Lu3O3SCl [R-3m]; r2SCAN+rVV10; density: 8.16 g cm⁻³; formation energy ΔE_cp relative to the most competing phases: 0 meV per atom; cohesion energy: 6.83 eV per atom